DFT results

[optB88-vdW] CdSnPAs (R3m), (11-20) surface, 8.5 Å film: surface formation energy = 0.51 J m⁻²
[SevenNet-l3i5+D3(BJ) (machine-learned potential)] alpha-quartz silicon dioxide (P3_221), (0001) face, 12.7 Å film: surface formation energy = 2.40 J m⁻² [experiment: SiO2 (quartz, P3121): mean surface energy = 0.78 J/m² (powder)]
[r2SCAN+rVV10] MoRuN2 (P63/mmc), (11-20) surface, 7.1 Å film (remark: doubtful: it includes the strain energy of another functional's geometry): surface formation energy = 2.29 J m⁻²
[DFT (PBE)] CSi3 (P3m1), (11-20) face, 10.1 Å film (remark: doubtful: it includes the strain energy of another functional's geometry): surface formation energy = 0.46 J m⁻²
[DFT (PBE)] PtPdSe2S2 (P2_1/c), (0 1 0) face, 5.6 Å film (remark: doubtful: it includes the strain energy of another functional's geometry): surface formation energy = 0.67 J m⁻²
[r2SCAN+rVV10] AlBN2 (P3m1), (11-20) surface, 5.7 Å film (remark: doubtful: it includes the strain energy of another functional's geometry): surface formation energy = 1.00 J m⁻²
[MACE-MPA-0 (machine-learned potential)] Sr2TiSnO6 (I4/m), (1 0 0) face, 8.3 Å film: surface formation energy = 1.01 J m⁻²
[DFT (PBEsol)] C49-titanium disilicide, (0 0 1) face, 5.3 Å film: surface formation energy = 1.95 J m⁻²
[DFT-LDA] Zn2AsBr (R3m), (11-20) face, 8.1 Å film: surface formation energy = 0.32 J m⁻²
[DFT (PBEsol)] In (Cmce), (001) surface, 10.1 Å film: surface formation energy = 0.45 J m⁻² [experiment: In (I4/mmm): mean surface energy = 0.63 J/m² (generally measured just below melting point)]
[AM05] SrMgSeTe (R3m), (11-20) surface, 8.7 Å film: surface formation energy = 0.51 J m⁻²
[PET-MAD-S 1.6+D3(BJ) (machine-learned potential)] FeSi-type RuSi (P213), (001) surface, 4.7 Å film: surface formation energy = 2.65 J m⁻²
[DFT (PBEsol)] AlAsN2O (Cc), (010) surface, 5.8 Å film: surface formation energy = 1.55 J m⁻²
[PET-OMAD-S (machine-learned potential)] indium monotelluride (C2/m), (1 1 0) face, 8.3 Å film: surface formation energy = 0.19 J m⁻²
[SevenNet-l3i5 (machine-learned potential)] CrMo3C2N2 (P-6m2), (11-20) surface, 4.2 Å film: surface formation energy = 2.30 J m⁻²
[SevenNet-l3i5 (machine-learned potential)] monteponite (cadmium(II) oxide), (1 1 0) face, 10.1 Å film: surface formation energy = 1.14 J m⁻² [experiment: CdO (Fm-3m): mean surface energy = 0.5 J/m² (rough surface enthalpy from heat of dissolution of powder, heat of solution calorimetry)]